DFT results

Q: What does HSEsol give for cubic tetranickel nitride?
A: The maximum local spin moment is 0.847 μ_B.

Task: estimate the LDA result for chromium disulfide (space group P-3m1, #164) (remark: doubtful: it includes the strain energy of another functional's geometry).
Answer: E − E(R-3m) 43.64 meV/atom